HSE06 on r2SCAN geometries run on amorphous indium-zinc oxide (1:3 In:Zn), O atom (bonded to 1 In and 3 Zn; 2.42 Å from the defect) at interstitial H (charge -1; as H on metal; nearest metals Zn at 1.6 Å, Zn at 1.7 Å, Zn at 2.0 Å, Zn at 2.6 Å and Zn at 3.4 Å) (remark: such values missed their lab check; a learned potential made the glass; usually not the lowest form at this charge) finished: quadrupole coupling C_Q of ¹⁷O = 2.52 MHz
r2SCAN+rVV10 run on NO-substituted 1T-SnS₂ single layer, NO on the S sublattice, free-standing (remark: such values missed their lab check) finished: transition level above valence band (0/-1) = 1.42 eV, transition level below conduction band (0/-1) = 0.54 eV, transition level relative to the vacuum level (0/-1) = -5.70 eV
harmonic transition-state theory on optB88-vdW//rev-vdW-DF2 run on HCOOH* dissociation to COOH* + H* on O/Ru(101̄5) with 8.9 O atoms/nm², 1.35 nm² cell (remark: the same calculation in rev-vdW-DF2 missed its lab check on clean surfaces' barriers; the layer rearranges into a higher form than its reference, and a lower one may exist; the search may have missed a lower arrangement of the layer) finished: log10 of the forward rate constant in s⁻¹ (200 °C) = 2.4, log10 of the forward rate constant in s⁻¹ (300 °C) = 4.1, log10 of the forward rate constant in s⁻¹ (400 °C) = 5.4, log10 of the backward rate constant in s⁻¹ (300 °C, per site at unit coverages) = 7.6
PBEsol ΔSCF on r2SCAN+rVV10 geometries run on bare NiSi (010) substrate (Pnma axes, b < a, c), I atom (bonded to Hf, and to Ni of the surface; one of 2 alike) of intact adsorbed HfI4, coverage 0.89 per nm² (remark: not checked against measurements; the thin slab distorts; the surface is metastable, as it has a lower form; partly dissociated, with a bond stretched by over 18%; at best metastable, as a reacted form is lower) finished: core-level I 3d5/2 binding-energy shift (relative to I bonded to Hf in gaseous HfI4, after adding the adsorbate-free surface's work function) = -2.20 eV
TASK run on an O vacancy with added 2 H near the interface of Al2O3 on GaN(0001), 4.8 Å into the amorphous Al2O3 from interface 1, the Ga face, (0001), of GaN against Al2O3 (remark: one site in one model; the same calculation in HSE06 missed its lab check) finished: transition level above valence band of GaN (+2/0) = 2.08 eV
RPBE ΔSCF on r2SCAN+rVV10 geometries run on distorted cubic TaN(100) without adsorbates, surface Ta atom (bonded to 5 N, and to F of the adsorbate; 0.7 Å below the adsorbate-free surface's top heavy atom; one of 3 alike) beside intact adsorbed SiF4, coverage 0.65 per nm² (remark: its lab check passed, but had no case like this; the thin slab distorts; the surface is metastable, as it has a lower form; partly dissociated, with a bond stretched by over 18%; the slab is probably too thin, so it may be 0.4 eV off; its calibration, in a metal, may not carry over) finished: core-level Ta 4f7/2 binding energy (from the Fermi level, calibrated to one measured line) = 23.90 eV
DFT-r2SCAN run on amorphous indium-zinc oxide (1:5 In:Zn), Zn atom (bonded to 4 O; 3.87 Å from the defect) at interstitial H (charge -1; as a hydroxyl; nearest metals Zn at 2.4 Å, Zn at 2.4 Å, Zn at 2.4 Å, Zn at 2.6 Å and Zn at 2.7 Å) (remark: such values missed their lab check; a learned potential made the glass; metals trap two of the electrons, and in HSE06 such forms are almost never as stable as charge +1; includes a lasting rearrangement of the glass) finished: quadrupole coupling C_Q of ⁶⁷Zn = 20.9 MHz, field-gradient asymmetry η = 0.46
DFT-r2SCAN run on amorphous indium gallium zinc oxide with an atomic ratio of In:Ga:Zn = 3:1:1, Ga atom (bonded to 4 O; 3.63 Å from the defect) at interstitial H (charge +1; as a hydroxyl; nearest metals Zn at 2.4 Å, Zn at 2.4 Å, In at 2.7 Å, In at 2.9 Å and Ga at 3.0 Å) (remark: not checked against measurements; a learned potential made the glass; without the cell's charged background, about 0.2 eV higher per unit of positive charge; with the core hole its sign may differ) finished: initial-state Ga 1s binding-energy shift (relative to its element's mean in the defect-free film) = 0.22 eV, initial-state Ga 1s binding-energy shift (relative to the same atom without the defect) = 0.04 eV
HSE06 ΔSCF on r2SCAN geometries run on melt-quenched amorphous InGaZnO₄ (quench rate 270 K/ps), O atom (neighbours Zn at 1.94 Å (which has 4 O), Zn at 2.05 Å (4 O), In at 2.07 Å (5 O), Zn at 2.13 Å (4 O); 1.94 Å from the defect) at an O vacancy (charge +2; the missing O was bonded to 1 In, 1 Ga and 1 Zn; nearest metals Zn at 1.9 Å, In at 2.2 Å, Zn at 2.5 Å, Ga at 3.1 Å and Zn at 3.4 Å) (remark: not checked against measurements; a learned potential made the glass; includes a lasting rearrangement of the glass; without the cell's charged background, about 0.2 eV higher per unit of positive charge) finished: core-level O 1s binding-energy shift (relative to its element's mean in the defect-free film) = 0.18 eV
HSE06 ΔSCF run on a-Al₂O₃/bixbyite In₂O₃(001), O atom (bonded to 1 H at 0.97 Å and 2 Al at 1.83 to 1.90 Å; bonded to the added H; 1.7 Å into the amorphous Al2O3 from the interface) at W on In's site with added H (charge +4; at the interface) in a stack (remark: atoms' shifts narrowly missed their lab check; one small model of the interface; includes a wider rearrangement of the stack; includes this model's interface dipole) finished: core-level O 1s binding-energy shift (relative to the mean line inside the bixbyite In2O3 without the defect) = 3.89 eV
r2SCAN+rVV10 run on fluorinated α-Al2O3(0001), with 15.3 F per nm², ligand transfer F* + Si(CH3)3(OCH3) → OCH3* + SiF(CH3)3, which hands OCH3 to a top Al atom (originally bonded to 3 O and 3 F), 1.37 nm² cell (remark: this method missed its lab check on barriers; a surface atom is also pulled from its site; the product has a lower form) finished: overall barrier (largest rise from any state to a later one, desorption included) = 2.97 eV
RPBE run on a single V adatom on Rh(100) (remark: the same calculation in r2SCAN+rVV10 missed its lab check on metal adatoms) finished: adsorption energy from the free atom (negative if bound) = -5.307 eV
harmonic transition-state theory on RPBE//rev-vdW-DF2 run on reaction CuI* + Al* → AlI* + Cu* on Al/Cu-terminated θ-CuAl2(101) finished: log10 of the forward rate constant in s⁻¹ (200 °C, per site at unit coverages) = 9.7, log10 of the forward rate constant in s⁻¹ (300 °C, per site at unit coverages) = 10.2, log10 of the forward rate constant in s⁻¹ (400 °C, per site at unit coverages) = 10.5, log10 of the backward rate constant in s⁻¹ (300 °C, per site at unit coverages) = 8.9
ωB97M-V/SMD//B3LYP-D4 run on third transition state in the aqueous cleavage of the Si-O bond of Si(CH3)2-O in the ring Si(CH3)2O(SiH2O) (a cluster model of a low-k organosilicate) by HF with H3O⁺, 3 further explicit waters, etchant at 1 mol/L, its parts already together, associative path; at this point: Si-O breaks finished: Si-O Wiberg bond order (bond to the leaving group) = 0.35, intrinsic atomic orbital charge on the central Si = 1.71 e, intrinsic atomic orbital charge on the leaving O = -0.84 e
r2SCAN + harmonic transition-state theory run on near-interface Si dangling bond (back bonds: 2 Si, 1 O) in HfO₂ on Si(001), 0.6 Å into the Si from interface 2, the lower (001) face of Si against HfO2, total charge 0, reaction: among the atoms of Si-F + H2O, a step that breaks Si-F, Hf-O, O-Hf, Hf-O and O-H and forms Si-O, O-Hf, O-H, Hf-F and Hf-O (remark: one path at one site in one model; a more direct path may be much lower; an end point may not be fully relaxed; only H's modes are counted; no tunnelling; not checked against measurements) finished: kinetic isotope effect on the forward rate, hydrogen over deuterium (at 125 °C) = 1.5, kinetic isotope effect on the forward rate, hydrogen over deuterium (at 400 °C) = 1.4
DFT-r2SCAN run on Mo (space group #229), decohesion at a (100) layer of tungsten atoms substituting for molybdenum, 2.52 W per nm² or 1 per 4 primitive cells of the plane, neutral cell, cut between atomic planes 1.58 Å apart, with W in the crystal before cleaving (remark: r2SCAN probably overstates the clean faces' magnetism) finished: Bader charge of W = -0.18 e, shortest W-Mo distance = 2.731 Å, expansion normal to the sheet = 0.01 Å
rev-vdW-DF2 run on pristine (001) surface of β-Mo₂N, ordered monolayer of the thiol C8H18S (R-SH → RS* + ½ H2, R = octyl), 3.69 molecules per nm², 2 per cell (remark: not checked against measurements; r2SCAN+rVV10's magnetism here may be an artefact) finished: work function of the uncoated surface = 4.13 eV
BEEF-vdW on rescaled rev-vdW-DF2 geometries run on single scandium atom in place of Si in the top plane of the Ru/Si-terminated CsCl-type RuSi (110) surface (remark: the same calculation in rev-vdW-DF2 missed its lab check on pure metals) finished: substitution energy (Sc taken from solid Sc, Si returned to solid Si) = -0.98 eV, segregation energy (from the like site 4.2 Å deep, negative if this site is favored) = -0.21 eV
PBEsol on HSE06 geometries run on 4H-CSi, defect pair of a nitrogen-on-carbon substitution and a sulfur-on-carbon substitution, 4H polytype, charge 0, spin 1/2, on the hexagonal site of C and the quasi-cubic site of C, about Cs symmetry, nucleus: Si with 3 C at 1.84 Å and 1 S at 2.33 Å, with the most spin (remark: probably depends on the cell's size; the isotropic part lacks core polarization) finished: isotropic ²⁹Si hyperfine coupling a = -59.3 MHz, axial ²⁹Si hyperfine coupling b (A∥ = a + 2b) = -21.1 MHz
ωB97M-V/SMD//B3LYP-D4 with 12 explicit outer waters plus a DLPNO-CCSD(T) correction found without them run on reaction [Hf(OH)₆]²⁻ + C₃H₆O₃ ⇌ [Hf(C₃H₄O₃)(OH)₄]²⁻ + 2 H₂O in aqueous solution, ligand, in any protonation state: L-lactate (remark: not checked against measurements, and ωB97M-V/SMD's mean absolute error on binding constants is 2.5 log units; a structure keeps a stray imaginary mode) finished: log10 of the equilibrium constant at 25 °C = 11.5
DD-PBE0 run on Cl on O's site in amorphous In-Zn oxide (In:Zn = 1:2) (remark: a learned potential made the glass; not checked against measurements; a lower hop is often missed; one hop doesn't show how mobile it is) finished: standard deviation over sites of the lowest single-hop barrier (charge +1, Cl moves to another place) = 0.74 eV
DFT-r2SCAN run on zinc-blende InP (space group #216), defect pair of a magnesium-on-indium substitution and a phosphorus-on-indium antisite defect, charge 0, C1 symmetry, atom: the defect's P, with 4 P as neighbours (remark: further local modes may be missing) finished: single-atom (Einstein) wavenumber (stiffest axis, with all other atoms held) = 302 cm-1, single-atom (Einstein) wavenumber (middle axis, with all other atoms held) = 287 cm-1, single-atom (Einstein) wavenumber (softest axis, with all other atoms held) = 228 cm-1
r2SCAN with semicore states run on amorphous indium-gallium oxide (1:2 In:Ga), In atom (bonded to 5 O at 2.06 to 2.60 Å), defect-free, quenched sample 4 (remark: such values missed their lab check, which had only other elements; a learned potential made the glass) finished: quadrupole coupling C_Q of ¹¹⁵In = -220 MHz
DFT-r2SCAN run on amorphous indium-zinc oxide (1:1 In:Zn), O atom (bonded to 1 In and 3 Zn; 2.77 Å from the defect) at an O vacancy (charge +2; the missing O was bonded to 1 In and 2 Zn; nearest metals Zn at 2.1 Å, Zn at 2.1 Å, In at 2.5 Å, In at 3.4 Å and Zn at 3.5 Å) (remark: not checked against measurements; a learned potential made the glass; without the cell's charged background, about 0.2 eV higher per unit of positive charge; with the core hole its sign may differ) finished: initial-state O 1s binding-energy shift (relative to its element's mean in the defect-free film) = 0.13 eV, initial-state O 1s binding-energy shift (relative to the same atom without the defect) = 0.15 eV